DFT results

Q: What does r²SCAN give for oxygen vacancy in 10:1:1 amorphous In-Ga-Zn oxide (In:Ga:Zn cation ratio) (remark: a learned potential made the glass; not checked against measurements)?
A: The standard deviation over samples of the long-range migration barrier from the deepest site (charge +2) is 0.18 eV.

Q: What does r²SCAN give for oxygen vacancy in 1:1:2 amorphous In-Ga-Zn oxide (In:Ga:Zn cation ratio) (remark: a learned potential made the glass; not checked against measurements)?
A: The standard deviation over samples of the long-range migration barrier from the deepest site (charge +2) is 0.13 eV.